1. Ta2Sn (space group I4/mmm): HSE06 (remark: doubtful: it includes the strain energy of another functional's geometry) ΔH_f -0.10 eV/atom
2. RbIrS2 (space group R3m): r²SCAN ΔH_f -0.85 eV/atom
3. Sn5S4Se (space group R-3m): PBEsol ΔH_f -0.47 eV/atom
4. HfZr3Zn4 (space group Im-3m): MACE-MPA-0 (machine-learned potential) ΔH_f -0.26 eV/atom
5. Y3PtNi2 (space group P4/mmm): optPBE-vdW ΔH_f -0.72 eV/atom
6. TiPdAl5 (space group P4/mmm): SG4 ΔH_f -0.44 eV/atom
7. Ti2MoZn3 (space group P4/mmm): SevenNet-0 (machine-learned potential) ΔH_f -0.14 eV/atom
8. Rb2TlInBr4 (space group P2/m): PBEsol ΔH_f -1.31 eV/atom
9. CuZr2Sb3 (space group P-4m2): PBEsol ΔH_f -0.52 eV/atom
10. Pb4SSe3 (space group R-3m): PET-OMat-S (machine-learned potential) ΔH_f -0.56 eV/atom
11. Pb3Zn2SeTe4 (space group R3m): PET-OMAD-S (machine-learned potential) ΔH_f -0.24 eV/atom
12. ReFeCo (space group P3m1): HSE06 (remark: doubtful) ΔH_f 0.09 eV/atom
13. PdZn2 (space group P-3m1): LDA ΔH_f -0.26 eV/atom
14. RbPbIrH6 (space group F-43m): PBEsol ΔH_f -0.15 eV/atom
15. Y2S2Se (space group Immm): PET-OMAD-S (machine-learned potential) ΔH_f -2.07 eV/atom
16. YHfN (space group P-6m2): r2SCAN+SOC ΔH_f -1.15 eV/atom